Computed values

monoclinic hafnia, Ca_Hf–S_O pair, charge +4, at a 3-fold site of O, C1 symmetry, local vibrational mode: the highest of 3, mainly a stretch of O-S; r2SCAN (remark: its lab check passed, but had no case like this; the structure may be metastable in r2SCAN); isotopic shift of the harmonic frequency on replacing the defect's ³²S with ³⁴S -9.1 cm⁻¹; harmonic wavenumber shift Δν for ¹⁸O-for-¹⁶O substitution at one oxygen atom 1.55 Å from the defect's sulfur -24.4 cm⁻¹
beta-silicon carbide, B_Si–C_Si pair, 3C polytype, charge 0, Cs symmetry, local vibrational mode: the 6th highest of 6, mostly of atoms other than the defect's C and B, in a phonon gap; r2SCAN (remark: its lab check passed, but had no case like this); harmonic isotope shift ν(¹³C) − ν(¹²C) for substitution of the defect C atom -1.4 cm⁻¹
periclase (magnesium oxide), B_Mg–B_Mg pair, charge -1, C2v symmetry, local vibrational mode: the 4th highest of 5, shared by the defect's B and B; r2SCAN (remark: its lab check passed, but had no case like this); Δω_harm (¹¹B → ¹⁰B, both defect B atoms) 26.4 cm⁻¹
zinc-blende SiGe in F-43m, P on Ge's site next to interstitial O, an ordered alloy, charge +1, Cs symmetry, local vibrational mode: the 7th highest of 7, in a phonon gap; r2SCAN (remark: its lab check passed, but had no case like this); isotopic shift in harmonic frequency when the defect's ¹⁶O is replaced by ¹⁸O -0.3 cm⁻¹
wurtzite GaN in P63mc, B on Ga's site next to interstitial Be, charge +2, Cs symmetry, local vibrational mode: the 3rd highest of 13; r2SCAN; harmonic vibrational frequency shift on substituting ¹⁰B for the defect's ¹¹B 21.1 cm⁻¹
wurtzite zinc oxide in #186, Ag_Zn–Al_Zn pair, charge +1, C1 symmetry, local vibrational mode: the highest of 8, mainly a stretch of O-Al; r2SCAN (remark: its lab check passed, but had no case like this); harmonic wavenumber shift Δν for ¹⁸O-for-¹⁶O substitution at one oxygen atom 1.75 Å from the defect's aluminum -24.6 cm⁻¹
cubic indium phosphide in #216, Be_In–O_P pair, charge +2, Cs symmetry, local vibrational mode: the 7th highest of 8 found about its light atoms, in a phonon gap; r2SCAN (remark: its lab check passed, but had no case like this); isotopic shift in harmonic frequency when the defect's ¹⁶O is replaced by ¹⁸O -1.6 cm⁻¹
2H-tungsten diselenide, O_Se–Hᵢ pair, 2H polytype, at the measured lattice, charge 0, C3v symmetry, local vibrational mode: the 2nd highest of 4, a bend or wag of H across its bond to O, 2-fold degenerate; r2SCAN (remark: a nearby empty level may soften the modes too much); change in harmonic wavenumber upon deuteration at the defect's H site -176.0 cm⁻¹; harmonic H/D frequency ratio with the defect's H replaced by D 1.292; isotopic shift in harmonic frequency when the defect's ¹⁶O is replaced by ¹⁸O -6.9 cm⁻¹